{"compound": "La2SiO4(CO3)", "space_group": "P-1", "method": "hybrid DFT (HSE06)", "computed direct band gap [eV]": 6.36, "computed band gap including spin-orbit coupling [eV]": 6.32}